## clean Ge(111)-2×2 with adatoms, reaction H2O(g) → OH* + H* (dissociative adsorption; OH goes to the Ge adatom and H to the Ge rest atom) at an adatom and the nearest rest atom (bare Ge and bare Ge), 1.66 nm² cell
r2SCAN+rVV10 results
interatomic distance of the newly created O-Ge bond in the reaction product: 1.79 angstrom
interatomic distance of the newly created H-Ge bond in the reaction product: 1.54 angstrom